First-principles data

crystal, space group, case, method, result
tetragonal Pd₄Se, "P-42₁c, no. 114", -, DFT (r2SCAN), rigidity modulus 39 GPa; elastic modulus 108 GPa
tetragonal HfTiIr₂Pt₄, "I4/mmm, no. 139", -, DFT (r2SCAN), rigidity modulus 141 GPa; elastic modulus 362 GPa
Mg3HgS4, P-43m, -, DFT (r2SCAN), net magnetic moment μ 0.0 μ_B/atom
Mg3TeSe2, Cc, (101) surface, r2SCAN+rVV10, E_surf 0.6 J/m^2
trigonal Ba₇LaTa₁₅TcO₄₈, "P3, no. 143", -, PBE0, average volume per atom 15 A^3/atom
monoclinic Sr₃As₄Te₃, "P2/c, no. 13", -, hybrid DFT (HSE06), theoretical direct band gap 0.92 eV; theoretical E_g (with SOC) 0.76 eV
Bi2MoO6, Pca21, -, "derived from HSE06, and from the study of self-trapping (r2SCAN, with the carrier's self-interaction removed), with any spin-orbit correction", "theoretical bandgap with any SOC correction, minus the depth of the hole polaron level 2.29 eV"
orthorhombic TiNbB₂, "Cmcm, no. 63", -, DFT (r2SCAN), rigidity modulus 143 GPa; elastic modulus 351 GPa